amorphous InGaZnO4 (cooled at 3 K/ps), O atom (bonded to 1 In, 1 Ga and 1 Zn; 2.69 Å from the defect) at an O vacancy (charge 0; the missing O was bonded to 1 Ga and 2 Zn; nearest metals Ga at 1.4 Å, Zn at 1.8 Å, Zn at 1.9 Å, Ga at 2.9 Å and Ga at 3.0 Å) by HSE06 on r²SCAN geometries (remark: such values missed their lab check; a learned potential made the glass) → ¹⁷O QCC (C_Q) 5.33 MHz